Calculated properties

Q: What does RPBE give for Rh-site Zr at the [11̄0] symmetric tilt Σ3 (111) grain boundary in CsCl-type RhAl (area per solute atom of 0.61 nm²) (remark: not checked against measurements)?
A: The E_seg,min (from a substitutional site in bulk RhAl, negative if bound) is -2.14 eV.